Calculated properties

| crystal | space group | theory | result |
|---|---|---|---|
| KNaSiO3 | C2/m | r2SCAN | V/N 15.7 Å3/atom |
| Hf<sub>3</sub>Pt<sub>4</sub> | R-3, rhombohedral | r2SCAN | net magnetic moment μ 0.00 μ_B/atom |
| Cs<sub>4</sub>Cd<sub>2</sub>Br<sub>3</sub>Cl<sub>5</sub> | Pm, monoclinic | r2SCAN | net magnetic moment μ 0.00 μ_B/atom |
| Cs<sub>3</sub>Na<sub>2</sub>Br<sub>5</sub> | Cmmm, orthorhombic | r2SCAN | calculated E<sub>g</sub> (direct) 4.20 eV |
| Ca2Pd3Be | R-3m | r2SCAN | V/N 17.5 Å3/atom |
| La<sub>3</sub>RuO<sub>4</sub>N<sub>2</sub> | Pc, monoclinic | a test of r2SCAN's magnetic order (no splitting calculated) | HSE06 mean altermagnetic band splitting 0.000 eV |
| double perovskite Y<sub>2</sub>CoRuO<sub>6</sub> | - | r2SCAN+U | theoretical density 6.30 g/cm3; decomposition energy (negative if stable) 9 meV/atom |
| RhOCl | Pmmn | HSE06 | calculated E<sub>g</sub> (direct) 1.83 eV |
| CaBeSi | P-6m2, hexagonal | r2SCAN | theoretical density 2.24 g/cm3; decomposition energy (negative if stable) 51 meV/atom; crystal binding energy relative to isolated atoms 3.89 eV/atom; N(E<sub>F</sub>) 0.35 per eV per atom |
| LiRuF6 | R-3 | r2SCAN | maximum atomic magnetic moment μ<sub>max</sub> 1.62 μ_B; μ_0M_s 0.00 T; energetic preference for ferromagnetism over the lowest-lying alternative ordering -3 meV per magnetic atom |
| LiVIr<sub>2</sub> | Fm-3m, cubic | r2SCAN | theoretical density 14.44 g/cm3; crystal binding energy relative to isolated atoms 5.68 eV/atom; N(E<sub>F</sub>) 0.10 per eV per atom |
| KAgTa<sub>2</sub>O<sub>6</sub> | Fm-3m, cubic | r2SCAN | VB-edge O(p) orbital fraction 67 %; Ag-d weight at the VB edge 32 % |